Computed values

Calculations on trigonal GaSbAl2N2As2 [P3m1] (1/1 SL) with DFT (PBEsol) yield a calculated energy band gap of 0.0 eV.
Calculations on LiBiTiSnO6 [R3] (2 + 2 superlattice) with DFT (r2SCAN) (remark: doubtful) yield a calculated energy band gap of 2.6 eV.
With DFT (LDA), we obtain for a nanosheet of MoSTe (double layer, 180° relative rotation, S facing a hollow of the other layer) (remark: doubtful: the gap is so narrow that the bands may be crossed or inverted) a calculated energy band gap of 0.1 eV.
Calculations on orthorhombic Zr2MoWGe4Si4 [Pmm2] (1/1 SL) with PBE+SOC yield a calculated energy band gap of 0.0 eV.
With HSEsol, we obtain for a nanosheet of SnSSe (2L, θ = 180°, Se atop S) a calculated energy band gap of 1.2 eV.
Calculations on a nanosheet of MoSeTe with DFT (LDA) yield a calculated energy band gap of 1.4 eV.
Calculations on a nanosheet of In2SeS (2L, θ = 180°, Se atop In) with HSE06@PBE yield a calculated energy band gap of 1.9 eV.
Calculations on monoclinic HfZrO4 [Pc] (1/1 SL) with HSE06@PBE yield a calculated energy band gap of 6.0 eV.